DFT results

| compound | space group | method | formation energy [eV per atom] |
|---|---|---|---|
| Cu2InScO4 | P-3m1, No. 164 | PBEsol | -1.81 |
| Mo2Co | Fm-3m, No. 225 | SevenNet-0 (machine-learned potential) | 0.51 |